Calculated properties

In the lab, F3FeRb (phase not stated) shows a saturation moment per atom of 0.103 μB (1.46 K, weak spontaneous moment). Within RPBE, cubic perovskite F3FeRb (remark: not the ground state) is found to have a magnetic moment of 0.00 μ_B/atom.

Within r2SCAN+D3(BJ), Cl2CuLi in R-3m, No. 166 (at 6 GPa) is found to have an electron band mass of 0.42 m₀.

Al6AsP5 in P3m1, No. 156 was studied in HSE06@PBE, where its calculated VBM–CBM gap equals 1.97 eV.

ordered Sc0.5In0.5N in P3m1, No. 156 was studied in PET-OMAD-S (machine-learned potential), where its softest optical mode frequency at q = 0 (negative if unstable) equals 115.3 1/cm.

YSc2InN4 in I-4m2 was studied in PBE, where its softest optical mode frequency at q = 0 (negative if unstable) equals 131.4 1/cm.

ordered Cd0.5Hg0.5Se in R3m, No. 160 (-1% biaxial strain in the (0001) plane) was studied in PET-OMAD-S (machine-learned potential), where its cell volume per atom equals 28.2 Å³/atom.

Within PBEsol, Fe3Mn3Ni4 in P4/mmm, No. 123 (remark: doubtful) is found to have a unit-cell edge length a of 2.439 Å, a lattice parameter c of 17.71 Å, a ρ of 8.939 g/cm³, an average nearest-neighbor distance ⟨d_NN⟩ of 2.437 Å, a d_min(Fe–first shell) of 2.431 Å and a largest Fe–ligand distance in the first coordination shell of 2.493 Å.

Within WC, CoCuSn2 in Pnnm, No. 58 (remark: without LO-TO splitting) is found to have a highest optical phonon frequency at Γ of 272 1/cm.

Ca2Sn2Se3Te3 in Cm was studied in PBEsol, where its electronic DOS in a window of about ±0.2 eV centered on the Fermi energy equals 0.198 states/eV per atom.

N11Si6Y3 in P4bm, No. 100 (+1.5% biaxial strain in the (001) plane) was studied in PBEsol, where its hole eff. mass (directional harmonic avg.) equals 1.710 m₀, its energy relative to the unstrained structure equals 5.817 meV per atom and its average in-plane normal stress (+ tensile, − compressive) equals 5.309 GPa.

vacancy-ordered double perovskite potassium hexachlorostannate in Fm-3m, No. 225 was studied in revPBE, where its calculated min. direct gap equals 2.552 eV.

O6Pb2SnTi in P4mm, No. 99 was studied in PBEsol, where its cell volume per atom equals 13.0 Å³/atom.